DFT results

1. cubic Ir (#225), random substitution of iridium by rhenium, 12.0 per 100 lattice sites, atoms at rest, averaged over directions: LDA + Kubo-Greenwood on PBEsol geometries (remark: spin-orbit coupling, which is left out, would probably raise it) ρ_0 14.5 μΩ cm, residual electrical resistivity normalized by defect concentration 1.2 μΩ cm per % of sites
2. bare Ru(0001) surface, C atom (in C3H9Si; bonded to 3 H and Si, and to Ru of the surface; one of 2 alike) of the adsorbed product of the step SiMe3(NMe2) → SiMe3* + NMe2*, coverage 0.99 per nm²: PBEsol ΔSCF on r²SCAN+rVV10 geometries (remark: its lab check passed, but had no case like this; the product may have lower forms) BE(C 1s) relative to the Fermi edge with single-line experimental calibration 283.81 eV
3. gas-phase dissociative ionization e⁻ + Te(SMe)2 → Te(SMe) + SMe⁺ (rearranged) + 2 e⁻: r²SCAN-D4//ωB97X-D3(BJ) (remark: not checked against measurements) thermochemical threshold at 0 K 10.01 eV
4. the reaction CH3CH(CH3)NC(CH2)NCH(CH2)CH2* → CH3C(CH3)NC(CH2)NCH(CH2)CH2* + H* on Ni/Si-terminated NiSi(010) (axes b < a < c): RPBE//rev-vdW-DF2 (remark: may include a sideways shift of the top layer, which this method favours) E_a from the adsorbed reactant 0.98 eV
5. tetragonal P4mm BaTiO₃(001) ferroelectric capacitor with Pt(001) electrodes under short-circuit boundary conditions, 17 cation planes thick, ending in TiO2, fcc Pt strained to fit the film, abrupt single-domain model, with Al in place of all the outermost cations at its top interface, polarized toward the top interface: RPBE on r²SCAN+rVV10 geometries (remark: not checked against measurements; carriers spilled into the film in r2SCAN+rVV10, so barriers and fields reflect a pinned band edge, not the interface; carriers spilled into the film in r2SCAN+rVV10, so barriers and fields reflect a pinned band edge, not the interface in the reference capacitor) n-type Schottky barrier shift at the top interface with respect to the stoichiometric case 0.04 eV
6. interstitial O near the interfaces of the ZrO₂/SiO₂ stack on Si(001), 1.5 Å into the amorphous SiO2 from interface 3, the second interface of SiO2 with ZrO2, bonded to 1 O + 1 Si at charge 0, bonded to 2 Si at charge -2: HISS (remark: one site in one model; shallow levels aren't counted) charge state of lowest formation energy over the whole Si band gap -2 e
7. the reaction Ti(N(CH3)2)4(g) + Si2H6(g) → TiSi2(s) + 2 HN(CH3)2(g) + 2 CH3NCH2(g) + 3 H2(g): optB88-vdW//rev-vdW-DF2 (remark: this method missed its lab check, putting depositions too far uphill) electronic contribution to the reaction energy 2.57 eV, Gibbs free energy of reaction at 200 °C and 1 bar partial pressure of each gas -0.69 eV, Gibbs free energy of reaction at 300 °C and 1 bar partial pressure of each gas -1.31 eV, Gibbs free energy of reaction at 400 °C and 1 bar partial pressure of each gas -1.93 eV
8. MgZn3Se4 (P-43m), P on Zn's site, an ordered alloy: HSE06 highest stable charge state 3 e, minimum stable charge q_min -1 e
9. amorphous In-Zn-O with In:Zn = 1:5, O atom (neighbours Zn at 1.97 Å (which has 4 O), Zn at 2.01 Å (4 O), Zn at 2.01 Å (4 O), Zn at 2.10 Å (4 O); 2.02 Å from the defect) at an O vacancy (charge +2; the missing O was bonded to 4 Zn; nearest metals Zn at 1.9 Å, Zn at 2.0 Å, Zn at 2.1 Å, Zn at 2.9 Å and Zn at 3.3 Å): LAK on r²SCAN geometries (remark: such values missed their lab check; a learned potential made the glass) oxygen-17 quadrupolar coupling C_Q 1.82 MHz, asymmetry η_Q of the quadrupole coupling tensor 0.74
10. wurtzite AlN (P63mc), Hf on Al's site next to O on N's site, charge -2: r2SCAN (remark: such values missed their lab check, which had only other elements) initial-state Al 2p BE shift vs. pristine bulk (one atom at 2.0 Å from the defect center, lower-valued of 2 distinct environments there) -1.07 eV, initial-state Al 2p core-level binding energy shift relative to the pristine crystal for an atom 2.0 Å from the defect center (higher value of 2 inequivalent site types at that distance) -0.94 eV, ΔE_B(Al 2p) w.r.t. perfect bulk (initial-state approx., 1 atom, 2.5 Å from defect center) -1.27 eV, ΔE_B(Al 2p) w.r.t. perfect bulk (initial-state approx., 1 atom, 2.9 Å from defect center) -0.76 eV, average initial-state Al 2p core-level shift (CLS, binding-energy scale) from pristine bulk for 2 atoms in the shell 3.1 Å from the defect center, lower in value of the shell's 2 environments -0.93 eV, initial-state Al 2p core-level binding energy shift relative to the pristine crystal for an atom 3.1 Å from the defect center (higher value of 2 inequivalent site types at that distance) -0.70 eV
11. (2×1)-reconstructed Si(100) surface with each dimer atom capped by a single H, band of the C-C stretch of CH bonded to two C and Hf (mixed with the bend of CH bonded to two C and Hf; C-C stretch of CH3 bonded to C; the 3rd highest in wavenumber of 3 such; one mode per cell) at the reacting site after the step Si-H* + Hf(MeCp)2Me(OMe) → Si-Hf(MeCp)2(OMe)* + CH4, 1.2 nm² cell: PBEsol (remark: not checked against measurements; the product may have lower forms) infrared intensity per cell for polarization perpendicular to the surface 0.0 km/mol
12. alpha-Al₂O₃ (#167), C_O-V_O associate, charge -1, C1 symmetry: r2SCAN mean C–Al distance (defect C to 4 Al neighbours) 1.877 angstrom, total magnetic moment (spin contribution) 1 μB